- planar-constrained hexagonal h-GaN with 25% of the cations replaced by Ca and 12.5% by Ta, zero pressure, one Ga30Ca12Ta6N48 SQS: r2SCAN+rVV10 V per cation 25.01 Å^3, c/a ratio 1.292